Computed values

Task: estimate the DFT-r2SCAN result for an O atom (bonded to 2 Ga and 1 Zn; 3.94 Å from the defect) at an O vacancy holding one H (charge +1; as H on metal; the missing O was bonded to 2 In, 1 Ga and 1 Zn; nearest metals Ga at 1.8 Å, In at 2.2 Å, In at 2.3 Å, Zn at 2.4 Å and In at 3.6 Å) in a-InGaZnO$_{4}$ (cooling rate 270 K/ps) (remark: not checked against measurements; a learned potential made the glass; without the cell's charged background, about 0.2 eV higher per unit of positive charge; with the core hole its sign may differ).
Answer: initial-state O 1s binding energy relative to the average for oxygen in the defect-free film 0.21 eV and initial-state ΔBE(O 1s) vs. the same atom without the defect 0.01 eV